r²SCAN predicts that an interstitial hydrogen atom in c-BN has a nearest-neighbour distance dNN of H (neighbour: N), charge 0 of 1.05 angstrom and a nearest-neighbour distance dNN of H (neighbour: B), charge -1 of 1.29 angstrom.